Computed values

Compound, Symmetry, System, Method, Calculated electronic band gap [eV]
Mo2VS3Se3, Cm, -, LDA, 0.0
ZrTiAg (110) surface, I4mm, 8.7 Å film, r²SCAN+SOC, 0.0